{"formula": "bare W(100) surface", "case": "one impact of a neutral 8 eV He atom, incident along the normal, on a line that passes 1.45 Å from W at the top and 1.35 Å from W 1.5 Å below the top, slab at 0 K, at the moment of the greatest force on the projectile", "xc": "PBEsol on r2SCAN geometries", "remark": "not checked against measurements; one trajectory, not a mean", "potential energy U, with U = 0 for the slab at rest and the projectile infinitely far away [eV]": 2.93}